With rev-vdW-DF2, we obtain for Ga substituting for one Si atom at a depth of 2.1 Å in Sc-terminated ScSi(010) (axes c < a < b) (remark: run without spin, though it may be magnetic) a height h of Ga above the top atoms of the bare surface of -2.08 Å, a Ga off-centering distance of 0.01 Å, a Ga–Si nearest-neighbour distance of 2.52 Å, a Ga–Sc nearest-neighbour distance of 2.76 Å, a Ga Bader charge of -1.16 e and a maximum host-atom displacement Δr_max of 0.03 Å.